DFT results

We ran DFT-PBEsol on W2IrCo in #139 and found that its phonon-limited resistivity at 300 K is 8.1 μΩ cm.

We ran vdW-DF on Fe2PtPd in #123 (+1.6% biaxial strain parallel to (001)) and found that its magnetic moment is 1.69 μB per atom.

We ran LAK on L12 TiCo3 in Pm-3m (+2.4% biaxial strain in the (110) plane, other dimensions held) (remark: doubtful) and found that its calculated band gap is 0.00 eV.

When SrZnO2 (strontium zincate) in #62 (at 12 GPa) is calculated with rigid-ion Morse (force field) (remark: without LO-TO splitting), the highest zone-center phonon is 734 cm⁻¹.

We ran DFT-PBEsol on CsRbTeF6 in #143 (+1% biaxial strain parallel to (0001)) and found that its lowest optical phonon at the zone centre (negative if imaginary) is 36.53 cm⁻¹, its mean electronic relative permittivity is 2.462, its long-wavelength refractive index (mean over directions) is 1.569 and its birefringence (extraordinary less ordinary index) is -0.053.

We ran DFT-PBEsol on SrSn5Te6 in C2/m and found that its electron effective mass is 0.11 electron masses.

When PdAg2Ga in Fmmm is calculated with HISS, the density of states within about 0.4 eV of the Fermi level is 0.220 states/eV per atom.

We ran DFT-PBEsol on Mg2AgInSe4 in #121 (+1.5% biaxial strain parallel to (100)) (remark: doubtful) and found that its mean electronic relative permittivity is 6.742 and its long-wavelength refractive index (mean over directions) is 2.596.

When 10H-SiC in P3m1 (+1% biaxial strain in the (10-10) plane, other dimensions held) is calculated with TASK, the calculated smallest direct gap is 3.908 eV. Experiment gives unstrained SiC (3C, F-43m) a smallest direct gap of 6.0 eV (298 K).

When wurtz-stannite CZSiS (at 2.5 GPa) is calculated with HSE06+BSE, the refractive index at 589 nm with excitons is 2.732.

We ran DFT-PBEsol on PdCu5 in #189 (lattice fixed to that of PdZn5) and found that its resistivity times mean free path, ρλ (along c) is 9.532 10⁻¹⁶ Ω m².

We ran DFT (LDA) on HfZnGa2 in #123 and found that its formation energy is -0.49 eV per atom.

When V2Fe in #164 (at 5 GPa) is calculated with DFT-r2SCAN, the change in volume is -1.999 %.

We ran DSH on Ca5As5P3 in #8 and found that its calculated band gap is 1.73 eV.

When TiV2 in Fd-3m is calculated with DFT-HSE06 (remark: without LO-TO splitting), the highest zone-center phonon is 236 cm⁻¹.

We ran rev-vdW-DF2 on As4Se3 (tetraarsenic triselenide) in #166 (at 1.5 GPa) and found that its lowest optical phonon at the zone centre (negative if imaginary) is 43.32 cm⁻¹.

When GaAl2Sb3 in #20 is calculated with PET-OMat-S (machine-learned potential), the volume is 30.2 Å³ per atom.

We ran HSE06+D3(BJ) on AsSeCl in #11 and found that its formation energy is -0.38 eV per atom.

We ran HSEsol on Pd9AlIn2 in #71 (+0.8% biaxial strain parallel to (001)) and found that its density of states within about 0.4 eV of the Fermi level is 0.281 states/eV per atom, its energy relative to the unstrained cell is 1.224 meV/atom and its mean in-plane stress, positive in tension is 1.478 GPa.

We ran DFT (LDA) on Ti6In2O in #164 and found that its volume is 15.2 Å³ per atom.

When Ru2GeSb in Pmc21 is calculated with PET-OMAD-S (machine-learned potential), the volume is 16.3 Å³ per atom.

When InGaAl2P4 in #111 (under uniaxial strain of +2.4% in the [001] direction, other dimensions fixed) is calculated with GFN1-xTB (tight binding), the lowest optical phonon at the zone centre (negative if imaginary) is 73.82 cm⁻¹.

We ran DFT (LDA) on Pt6ZnGa in #65 and found that its density of states within about 0.4 eV of the Fermi level is 0.907 states/eV per atom.

We ran GFN1-xTB (tight binding) on CoSi2 in I4/mcm (remark: without LO-TO splitting) and found that its highest zone-center phonon is 367 cm⁻¹.

When Ti4InSiC2 in P-6m2 is calculated with DFT-PBEsol (remark: without LO-TO splitting), the highest zone-center phonon is 648 cm⁻¹.

We ran DFT-r2SCAN on Cd2Zn3Al in #166 (lattice fixed to that of Mg2Zn3Al) and found that its resistivity times mean free path, ρλ (along c) is 8.179 10⁻¹⁶ Ω m².

When CaHP in #62 is calculated with r²SCAN+D4, the lowest optical phonon at the zone centre (negative if imaginary) is 108.3 cm⁻¹.

When NbVCu2Ge4 in #99 is calculated with DFT-PBEsol, the lowest optical phonon at the zone centre (negative if imaginary) is 104.3 cm⁻¹.

We ran DFT-PBEsol on isoferroplatinum (FePt3) (-0.8% biaxial strain parallel to (001)) (remark: not the ground state) and found that its magnetic moment is 1.07 μB per atom. In experiments on unstrained FePt3 (disordered fcc, Fm-3m), the saturation moment per atom is 1 μB (disordered by cold working, low temperature).

When Li2BaCaSb2 in #164 is calculated with optB88-vdW, the lowest optical phonon at the zone centre (negative if imaginary) is 73.25 cm⁻¹.

We ran PET-OMat-S (machine-learned potential) on AlPN2 in #115 and found that its volume is 10.9 Å³ per atom.

We ran DFT-r2SCAN on Ba2ZnO2Br2 in #12 and found that its density is 5.036 g/cm³, its mean distance to the nearest neighbour is 2.448 Å, its lattice constant a is 11.84 Å, its lattice constant b is 4.251 Å, its lattice constant c is 8.202 Å and its β of the conventional cell is 121.8 °.